Calculated properties

[DFT-HSE06] ThSi2-type YSi2 (I41/amd), Mg substituting for Si, 1 in 20: mean density of states in a window of roughly ±0.4 eV centred on EF = 0.344 states/eV per atom
[DFT-HSE06] Be8SeO7 (P3m1): energy at which optical absorption first reaches 10 per micrometre = 7.317 eV, reflectance R at λ = 589 nm = 8.790 %, index of refraction at 589 nm = 1.843, extinction coefficient at 589 nm = 0.000, index of refraction at 193 nm = 2.151, extinction coefficient at 193 nm = 0.010
[optPBE-vdW] ScInCrF6 (C2): maximum spin magnetic moment on a single atom = 3.669 μ_B
[PET-OMat-S (machine-learned potential)] Sc3Te4 (Cmmm), zirconium on the scandium site (site 1 of 2), 1 in 12: substitutional energy = 0.9 eV
[DFT-HSE06] BaH4O2Br2 (C2/c), (001) surface, 15.2 Å film: calculated E_gap = 5.6 eV
[DFT-HSE06] (010) In2AlBSb4 surface (Cm), 8.6 Å film: electron affinity = 4.0 eV
[DFT-PBEsol] K4AuCuP2 (C2/m): V/N = 26 Å^3/atom
[PET-OMAD-S (machine-learned potential)] (10-10) Y3PtZn3Si2 surface (P-62m), 17.6 Å film: surface formation energy = 1.5 J/m2
[BLYP+D3] (010) Sr2HgAsSb surface (Cmc2_1), 16.7 Å film: electron affinity = 1.6 eV
[PET-OMat-S (machine-learned potential)] Mn2NbGe (Ama2): ΔEf = -0.1 eV per atom
[DFT-HSE06] Pt2Cu (P-1), neutral copper vacancy defect (next to 4 Cu and 8 Pt), 36-atom cell: mean density of states in a window of roughly ±0.4 eV centred on EF = 0.568 states/eV per atom
[r²SCAN+rVV10] W2SeTe3, antimony on the tellurium site (site 1 of 3) in a sheet, 1 in 18: calculated widest gap in the density of states around EF = 1.101 eV, calculated energy of the lowest unoccupied state relative to the highest occupied state = 0.000 eV
[PBEsol+DMFT] GdFeSi (P4/nmm), neutral iron vacancy defect, 24-atom cell: largest long-lived d-shell local moment in the paramagnetic state = 0.354 μ_B, max. instantaneous d moment = 1.739 μ_B
[DFT-HSE06] Mn4NiAuN2 (P-6m2), cobalt on the nickel site, 1 in 4: M_tot per cell = 63.02 μ_B, maximum spin magnetic moment on a single atom = 3.644 μ_B
[DFT-PBEsol] Mo2W2PdPt7 (Pmm2): ΔEf = -0.4 eV per atom
[DFT-r2SCAN] MgPt2Ga (P6_3/mmc), neutral carbon interstitial, 32-atom cell: mean density of states in a window of roughly ±0.4 eV centred on EF = 0.302 states/eV per atom